Simulation summary

Formula & Symmetry & Theory & Surface formation energy calculated within the random-phase approximation (RPA) [J m-2] \\
\hline
zinc-blende indium arsenide & - & RPA on RPBE's orbitals, for r2SCAN+rVV10's lowest face & 0.68 \\
palladium ditelluride & #164 & RPA on RPBE's orbitals, for r2SCAN+rVV10's lowest face & 0.37 \\
Ta$_{2}$VC$_{2}$ & #166 & RPA on RPBE's orbitals, for r2SCAN's lowest face & 2.42 \\
HfNiAu & #107 & RPA on RPBE's orbitals, for r2SCAN's lowest face & 1.92 \\
ZrTa$_{3}$C$_{4}$ & #139 & RPA on RPBE's orbitals, for r2SCAN's lowest face & 2.06 \\
TiNbB2 & Amm2 & RPA on RPBE's orbitals, for r2SCAN+rVV10's lowest face & 2.97 \\
Zr$_{2}$Ag & #139 & RPA on RPBE's orbitals, for r2SCAN+rVV10's lowest face & 1.59 \\
Pd$_{2}$AgAl & #123 & RPA on RPBE's orbitals, for r2SCAN's lowest face & 1.47 \\
ReAl & P4/nmm & RPA on RPBE's orbitals, for r2SCAN's lowest face & 1.96 \\
D022 NbAl3 & I4/mmm & RPA on RPBE's orbitals, for r2SCAN+rVV10's lowest face & 1.92 \\
ThCu$_{2}$Si$_{2}$ & #139 & RPA on RPBE's orbitals, for r2SCAN's lowest face & 1.49 \\